DFT results

NiAl (CsCl prototype), Σ5 (210)[001] symmetric tilt GB, Mn on Al site, 1 solute atom per 0.73 nm²; r²SCAN (remark: not checked against measurements; the host has moments that may be an artifact); solute-induced change in the work of separation per solute atom in the Rice-Wang model, solute staying where cleavage leaves it (negative = embrittling): 0.32 eV; areal change in separation energy caused by the solute, with no solute rearrangement to other sites on the fracture surface: 0.07 J m⁻²; free surface segregation energy E_seg (bulk NiAl substitutional reference, solute not moved from its as-cleaved site, exothermic negative): -0.05 eV
the reaction Si2H6* → SiH3SiH2* + H* on Si-terminated C54-TiSi2(111) precovered with 10.3 CH3 per nm², 1.36 nm² cell; harmonic transition-state theory on RPBE//rev-vdW-DF2 (remark: the surface itself rearranges; the layer rearranges into a lower form than its reference; an adsorbed state may be short-lived; the layer has a lower arrangement that the search missed; counts from the reactant's rearranged layer; may include a further rebuilding of the surface; the barrier may be too low, as DFT didn't follow the whole path; the reactant is unbound in this method, so this means little); log10(k_1/s⁻¹), forward step, T = 200 °C: -14.5; log10(k_1/s⁻¹), forward step, T = 300 °C: -9.9; log10(k_1/s⁻¹), forward step, T = 400 °C: -6.7
a-Si3N4 with NH2 and NH surface densities of 4.3 and 4.3 nm⁻², band of the Si-N stretch of NH bonded to two Si (mixed with the Si-N stretch of NH2 bonded to Si; one mode per cell) at the reacting site after the step N-H* + Hf(NMe2)4 → N-Hf(NMe2)3* + HNMe2, 1.2 nm² surface cell; rev-vdW-DF2 (remark: such values missed their lab check in r2SCAN+rVV10; one small patch, and a learned potential made the glass; the product may have lower forms); ω_harm: 860 cm⁻¹
monoclinic zirconia, (F_O + Mg_Zr) complex, charge -1, on the O site with 3 Zr at 2.05 to 2.16 Å, atom: F with 1 Mg at 2.17 Å, 2 Zr at 2.17 to 2.26 Å and 4 O at 2.57 to 2.78 Å, part of the defect; HSE06 ΔSCF on r2SCAN geometries (remark: such values missed their lab check, which had only other elements); F 1s core-level binding energy shift relative to substitutional F on the O site in charge state +1: -0.98 eV
3C-gallium phosphide, (Si_Ga + V_Ga) complex, charge +1, spin 3/2, about Cs symmetry, nucleus: P with 4 Ga at 2.36 to 2.37 Å, 3.79 Å from the atom with the most spin; PBEsol on HSE06 geometries (remark: the ground state is unsure; not a gapped ground state in this method; the isotropic part lacks core polarization; in a test radical the isotropic part was over 25% off the all-electron value); isotropic ³¹P hyperfine coupling constant: 10.9 MHz; anisotropic part of the ³¹P hyperfine tensor, (A∥ − a_iso)/2: 6.06 MHz
(111) CaTiO3/CaZrO3 perovskite SL, alternating layers 3 and 1 cation planes thick, mechanically free; GGA-PBEsol (remark: not checked against measurements); total energy minus the combined energy of 0.75 CaTiO3 and 0.25 CaZrO3, each in the perovskite structure: 50.8 meV per formula unit
(101)-oriented α-cristobalite SiO2 with a single-silanol surface concentration of 4.9 × 10¹⁴ cm⁻², Zr atom (in a molecule with no bond to the surface; bonded to 4 N) of intact adsorbed Zr(NEtMe)4, surface coverage 0.61 nm⁻²; HSE06 ΔSCF on r2SCAN+rVV10 geometries (remark: its lab check passed, but had no case like this; its calibration, in a metal, may not carry over; at best metastable, as a reacted form is lower; less sure for a transition metal in a compound); Zr 3d5/2 BE (vs. E_vac of the adsorbate-free surface, one-point calibration to experiment): 185.46 eV
bare anatase TiO2(101), ordered monolayer of the phosphonic acid C7H9O3P (R-PO(OH)2 → RPO3H* + H*, R = benzyl, H* on a surface anion), 5.17 molecules per nm², 2 per cell; r2SCAN+rVV10 on rev-vdW-DF2 geometries (remark: not checked against measurements; protons moved, so the layer isn't quite the equation's product); energy change per molecule on reaction of the gas with the uncoated surface (negative if energy is released): -2.21 eV
A-type lanthanum oxide, (F_O + Sr_La) complex, charge +1, spin 1/2, on the O site with 6 La at a mean 2.73 Å, about C1 symmetry, nucleus: La with 7 O at 2.31 to 2.81 Å, 2.81 Å from the atom with the most spin; DD-PBE0 on HSE06 geometries (remark: a lower, rearranged state exists; the isotropic part lacks core polarization); isotropic hyperfine constant a_iso of ¹³⁹La: -22.2 MHz; axial component T of the ¹³⁹La A-tensor (A∥ = a_iso + 2T): 5.29 MHz
surface-bound SiFI on silicon-terminated Mo5Si3(110); optB88-vdW//rev-vdW-DF2 (remark: the same calculation in rev-vdW-DF2 missed its lab check); formation energy with HF(g), SiH4(g), HI(g) and H2(g) as reference species: -3.11 eV
polar orthorhombic (Pca21) Hf0.5Zr0.5O2 with Cr on 12.5% of the cation sites and compensating vacancies on 3.12% of the O sites, stress-free, one quasi-random Hf14Zr14Cr4O62 cell; r2SCAN+rVV10; Bader charge of Zr (average): 2.69 e
amorphous In-Ga-Zn oxide (In:Ga:Zn = 1:3:6), Zn atom (bonded to 3 O at 1.83 to 2.10 Å), defect-free, quenched sample 8; r²SCAN (remark: such values missed their lab check; a learned potential made the glass; the sign means little, as η is near 1); ⁶⁷Zn quadrupolar coupling constant C_Q: 49.7 MHz; quadrupole asymmetry parameter η: 0.94